Simulation summary

With HISS, we obtain for a vacant O site with 2 N occupying 2 adjacent O sites, near the amorphous HfO2/amorphous InGa3Zn2O8 interface (0.7 Å into the amorphous InGa3Zn2O8 from interface 1) (remark: one site in one model; the glass itself may hold the carrier; involves a charge at which two N have bonded as N2 or its anion; the defect moves or rebonds away from this site; includes a wider rearrangement of the stack; the same calculation in HSE06 missed its lab check) an E(+5/0) − EV, with EV of amorphous InGa3Zn2O8 of 3.15 eV.